Compound & Space group & Theory & Mean atomic volume of the MLFF-optimized structure [Å3/atom] & MLIP formation energy (MLIP-relaxed structures) [eV atom⁻¹] & MLIP energy above competing phases (MLIP-relaxed structures) [meV per atom] \\
\hline
SrLa2BeO5 & I4/mcm & the learned potential PET-MAD, at its own relaxed structure and not DFT's & 13.29 & -3.368 & 45 \\
Tm2Rh3Cu & R-3m & the learned potential PET-OMat, at its own relaxed structure and not DFT's & 17.13 & -0.667 & 27 \\
Mg2Ru3Sn & P6/mmm & the learned potential PET-MAD, at its own relaxed structure and not DFT's & 18.77 & 0.104 & 251 \\
CePt4Be4 & P4/nmm & the learned potential PET-OMATPES, at its own relaxed structure and not DFT's & 13.85 & -0.868 & 42 \\